DFT results

| Compound | Space group | Case | Functional | Distance between K and its nearest neighbor O in the +1 charge state [Å] | Distance between K and its nearest neighbor O in the 0 charge state [Å] |
|---|---|---|---|---|---|
| HfZrO4 | P-1 | interstitial K, an ordered alloy | HSE06 hybrid DFT | 2.23 | 2.25 |